When La_Zr–Nb_Zr in m-zirconium oxide (charge +1, spin 1/2, about C1 symmetry, nucleus: Zr with 7 O at 2.03 to 2.26 Å, 2.26 Å from the atom with the most spin) is calculated with DD-PBE0 on HSE06 geometries (remark: a lower, rearranged state exists), the quadrupole coupling eQVzz/h of ⁹¹Zr is -26.0 MHz and the net spin on the atom (in its Voronoi cell) is -0.004 electrons.
When P_Si–V_O in tetragonal ZrSiO4 (zirconium(IV) silicate) in I4_1/amd, tetragonal (charge 0, spin 1/2, about Cs symmetry, nucleus: Zr with 7 O at 2.12 to 2.28 Å, 3.67 Å from the atom with the most spin) is calculated with DD-PBE0 on HSE06 geometries (remark: not checked against measurements), the quadrupole coupling eQVzz/h of ⁹¹Zr is -48.8 MHz.
When Ta_Hf–V_O in HfZrO4 (hafnium zirconate) in Pc, monoclinic (polar orthorhombic phase, Hf and Zr in alternate (001) planes, charge -2, spin 1/2, on the O site with 1 Hf and 2 Zr at a mean 2.11 Å, about C1 symmetry, nucleus: Zr with 6 O at 2.16 to 2.46 Å and 1 Ta at 2.83 Å, 2.83 Å from the atom with the most spin) is calculated with PBEsol on HSE06 geometries (remark: not checked against measurements), the quadrupole coupling eQVzz/h of ⁹¹Zr is -45.4 MHz.